Compound; Symmetry; System; Method; Remark; Result; experiment
B2 iron rhodium; #221; Mn_Fe, dopant: Mn, 12.5%; GGA-PBE; -; "lattice parameter a 3.019 Å; mean dopant-site bond length (CN = 8) 2.630 Å; lattice volume change on a per-atom basis 0.730 %"; -
HfZrC2; R-3m; -; GGA-PBE; -; "lattice parameter a 3.310 Å; c lattice constant 16.21 Å"; -
SnPt2S6; #162; -; HSE06@PBE; -; theoretical band gap Eg 1.92 eV; -
zinc-blende SiGe; F-43m; (110) surface, 3.9 Å film, hydrogen-capped; HSE06@PBE; -; CBM depth below vacuum 2.50 eV; -
LaCuOSe; P4/nmm; (100) surface, 8.0 Å film; LAK; -; theoretical minimum direct band gap 1.768 eV; bulk LaCuOSe (P4/nmm): band gap = 2.8 eV (direct)
In8P6AsSb; #8; -; B3LYP; -; theoretical band gap Eg 0.57 eV; -
Hf3SnSe2S6; C2/m; -; GGA-PBE; -; theoretical band gap Eg 0.00 eV; -
D0a MoNi3; -; (100) surface, 6.4-Å-thick slab; r²SCAN; -; DOS within ~0.2 eV of EF 0.993 states/eV per atom; -
BiSb3SeTe5; Cm; neutral Sb vacancy (site 3 of 3), 30-atom cell, from the pure elements; PET-OMat-S+D3(BJ) (machine-learned potential); -; defect formation energy 1.42 eV; -
TaNbCo4; #216; -; GGA-PBE; -; "DOS within ~0.4 eV of EF 1.439 states/eV per atom; spin polarisation of the electronic states near the Fermi level -8.51 %; maximum spin magnetic moment on a single atom 0.275 μ_B"; -
HfTaSe3Te; Pm; neutral Te-on-Se antisite (site 4 of 6), 24-atom cell, from the pure elements; MACE-MPA-0 (machine-learned potential); doubtful: it includes the strain energy of another functional's geometry; defect formation energy 0.96 eV; -
Zn3SSe2; #156; (11-20) surface, 6.0-Å-thick slab; GGA-PBEsol; -; theoretical band gap Eg 2.08 eV; -